* Al6N5As in Cm: r2SCAN meta-GGA E_form -1.3 eV/atom
* SnHfO4 in R-3m: optB86b-vdW harmonic mean of the directional hole effective masses 1.125 m0
* ordered Cd0.25Zn0.75O in P3m1, -1.5% isotropic strain within the (0001) plane: GGA-PBEsol mean atomic volume 13 Å3/atom
* Rb2PNO6 in Pm: AM05 mean atomic volume 20 Å3/atom
* Al2BeS4, atomically thin sheet: SCAN computed Eg (direct) 2.493 eV
* InAsS4, atomically thin sheet, biaxially strained in plane by +4%: GGA-PBE (remark: doubtful: the average over energy may be far from the value at the Fermi level itself, and can even change the other way) N(E) within ~0.2 eV of EF 0.428 states/eV per atom
* Ag in Fm-3m: r2SCAN meta-GGA N(E) within ~0.2 eV of EF 0.257 states/eV per atom, average Fermi velocity 14.74 10⁵ m/s, G_VRH 29.55 GPa, Young's modulus E in the Hill approximation 80.95 GPa, C11 124.6 GPa, C12 93.30 GPa; vs measured: shear modulus = 30 GPa (fcc), Young's modulus = 76 GPa (fcc), C11 = 124 GPa (fcc, 298 K), C12 = 93.7 GPa (single crystal, 300 K, adiabatic)
* PbGeSi4 in P3m1: PET-MAD-S 1.6 (machine-learned potential) E_form 0.2 eV/atom
* SnSSe, atomically thin sheet, biaxially strained in plane by +1.6%: r2SCAN+rVV10 (remark: doubtful) E_vac − E_VBM 6.8 eV
* WHfO4 in Pc, +0.8% isotropic strain within the (010) plane: GGA-PBE unit-cell parameter a 5.103 angstrom, b 5.032 angstrom, lattice constant c 5.374 angstrom, ρ 10.50 g/cm3, average nearest-neighbor distance ⟨dNN⟩ 2.062 angstrom, shortest center-to-vertex distance in the Hf coordination polyhedron 2.058 angstrom
* Pb2CGe in Cm: r2SCAN meta-GGA average distance from the Pb site to the atoms in its nearest-neighbour shell 2.366 angstrom
* GaAlAs2 in F-43m: MACE-MPA-0 (machine-learned potential) E_form -0.4 eV/atom